Within PBE, CaSnO₂ (calcium tin oxide) [R3m, no. 160] is found to have an energy of formation of -1.9 eV per atom.
intermetallic PtNiCu₂ [C2/m, no. 12] was studied in PBEsol, where its density of states within about 0.2 eV of the Fermi level equals 0.607 states/eV per atom, its mean Fermi velocity equals 4.571 10⁵ m/s, its Drude plasma energy (mean over directions) equals 5.827 eV and its resistivity times mean free path, ρλ (mean over directions) equals 8.256 10⁻¹⁶ Ω m².
MgNiO₂ (magnesium nickel oxide) [R3̄m, no. 166] was studied in LDA (remark: doubtful: it includes the strain energy of another functional's geometry), where its energy of formation equals -1.9 eV per atom.
TiSiO₄ [Cmmm, no. 65] was studied in HSE06, where its calculated smallest direct gap equals 2.683 eV.
ordered Na₀.₈Li₀.₂H [I4/mmm, no. 139] was studied in PBE, where its bulk modulus equals 24 GPa.
CdO [F-43m] (+0.75% biaxial strain in the (001) plane) was studied in PBEsol, where its energy relative to the unstrained cell equals 0.130 meV/atom and its mean in-plane stress, positive in tension equals 0.229 GPa.
Within MACE-MPA-0 (machine-learned potential), 24R-SiC [R3m] (+1.5% biaxial strain in the (0001) plane, other dimensions held) is found to have an energy relative to the unstrained cell of 8.529 meV/atom and a mean in-plane stress, positive in tension of 8.400 GPa.
TiSiC₂ [P3m1, no. 156] ((0001)-plane biaxial strain: -1%) was studied in LDA, where its lowest optical phonon at the zone centre (negative if imaginary) equals 51.64 cm⁻¹.
Within PBE, CaRuO₂S [P4/mmm, no. 123] is found to have a lattice constant a of 3.874 Å, a lattice constant c of 5.032 Å, a density of 4.513 g/cm³ and a mean distance to the nearest neighbour of 2.213 Å.
ZnIn₂Se₄ (zinc indium selenide) [I4̄, no. 82] ((001)-plane biaxial strain: +1%) was studied in PBEsol, where its strain normal to the (001) plane equals -1.035 %.
Within CHGNet 0.3.0 (machine-learned potential), Ti₅Al₂C₃ MAX phase (-1% [11̄00] uniaxial strain) is found to have a volume of 13 Å³ per atom.
Within PBEsol, Na₂SeO₃ [P321, no. 150] ((0001)-plane biaxial strain: +1.5%) is found to have a mean electron mass of 1.15 electron masses.
Within PBE, BaPbTi₂O₆ (barium lead titanium oxide) [Imm2, no. 44] ((001)-plane biaxial strain: -0.5%) is found to have an energy relative to the unstrained cell of 0.608 meV/atom and a mean in-plane stress, positive in tension of -1.480 GPa.
Within GFN1-xTB (tight binding), wurtzite InN [P63mc] (+3.6% shear strain between [0001] and [1-100]) is found to have a lowest optical phonon at the zone centre (negative if imaginary) of 67.70 cm⁻¹.
HfTi₅Si₆ (hafnium titanium silicide) [Pmmm, no. 47] (at a pressure of 5 GPa) was studied in r2SCAN, where its density of states within about 0.4 eV of the Fermi level equals 0.512 states/eV per atom.
GeSi₂ [Imm2, no. 44] was studied in PET-MAD-S 1.6 (machine-learned potential) (remark: without LO-TO splitting), where its top optical phonon equals 482 cm⁻¹.